Compound; Space group; Case; Theory; Remark; Result
SiC; P6₃mc; one In atom in place of Si at a (4,4) stacking fault (quadruple Shockley type) on the (0001) plane, polytype 4H, Zhdanov numbers along the outward normal of the Si face, net charge -1; r²SCAN (VASP); "not checked against measurements; uncertain by about 0.01 eV from the potential step across the fault"; segregation energy (on the site nearest the fault plane, negative if bound, from the bulk's hexagonal site, from the side of the polar fault on which the guest's energy is lower) 0.124 eV
Au; Fm3̄m; substitutional Ir on the Au site at the (111) intrinsic stacking fault; PBEsol on rescaled r²SCAN geometries (VASP); not checked against measurements; "segregation energy at the site closest to the fault plane (negative = bound) 0.104 eV; ΔE_seg (most favorable site near the fault, negative = segregation favored) 0.007 eV"
TaSi₂; P6₂22; Se substituting for Si at the (0001) stacking fault, fault vector 1/6[21̄1̄0]; RPBE on r²SCAN geometries; not checked against measurements; "segregation energy at the site closest to the fault plane (negative = bound) -0.264 eV; ΔE_seg (most favorable site near the fault, negative = segregation favored) -0.563 eV"
W; Im3̄m; substitutional Al on the W site at the maximum of the generalized stacking fault energy (GSFE) curve for 1/2[11̄1] slip on the (110) plane; RPBE on r²SCAN geometries; not checked against measurements; segregation energy at the site closest to the fault plane (negative = bound) -0.500 eV